- indium tantalate (space group #65): r²SCAN compression modulus 199 GPa; vs expt.: InTaO4 (wolframite, P2/c): bulk modulus 179 GPa
- NbBe3 (space group #166): r²SCAN compression modulus 158 GPa
- CaGa10O16 (space group #160): r²SCAN compression modulus 177 GPa
- Nd2Zn15Ge2 (space group R-3m): PBEsol compression modulus 90 GPa
- AgZn2AlSe4 (space group #121): r²SCAN compression modulus 63 GPa
- ZnAlGeAs3 (space group Cm): r2SCAN+rVV10 compression modulus 73 GPa
- BiInTa2O8 (space group P-1): r²SCAN compression modulus 147 GPa
- SrTa2O3(PO4)2 (space group #166): r²SCAN compression modulus 94 GPa
- BiZr2NbO8 (space group P-1): r2SCAN+rVV10 compression modulus 148 GPa
- CoNi8 (space group #139): r2SCAN+rVV10 compression modulus 231 GPa
- Y3InO6 (space group #148): r2SCAN+rVV10 compression modulus 156 GPa
- BaTi6O13 (space group P-1): r²SCAN compression modulus 129 GPa
- Sc5ZrN6 (space group #12): r²SCAN compression modulus 222 GPa
- Pd5InAl2 (space group #65): r²SCAN compression modulus 160 GPa
- In3PTe3 (space group #31): r2SCAN+rVV10 compression modulus 35 GPa
- SrBiGaTiO6 (space group #146): r2SCAN+U compression modulus 124 GPa
- La2Cu2Ag (space group #127): r²SCAN compression modulus 60 GPa
- LuSc3Mn4Si4 (space group Pm): r²SCAN compression modulus 90 GPa
- SnSbSe2Cl (space group #12): r2SCAN+rVV10 compression modulus 29 GPa
- Zr3Ru (space group #123): r²SCAN compression modulus 123 GPa
- Ru2VIn (space group #123): r²SCAN compression modulus 217 GPa
- Sc2OsIr (space group Fm-3m): r²SCAN compression modulus 179 GPa
- La3AlO6 (space group Cmc21): r2SCAN+rVV10 compression modulus 130 GPa
- Ba2Ni2Hg (space group #65): r²SCAN compression modulus 25 GPa
- Cu4Hg8Ga3IrS16 (space group #82): r²SCAN compression modulus 69 GPa
- Sr2NiTeO6 (space group #14): r2SCAN+U compression modulus 142 GPa
- Li3Ga7 (space group #166): r2SCAN+rVV10 compression modulus 52 GPa
- Y6Ir2O (space group C2/m): r²SCAN compression modulus 65 GPa
- Ag2SiTe2Se (space group #44): r2SCAN+rVV10 compression modulus 50 GPa
- Zr5TaC6 (space group #12): r2SCAN+rVV10 compression modulus 252 GPa
- SrLaMnSbO6 (space group #7): r2SCAN+U compression modulus 143 GPa
- AgCuIn2S4 (space group #82): r2SCAN+rVV10 compression modulus 70 GPa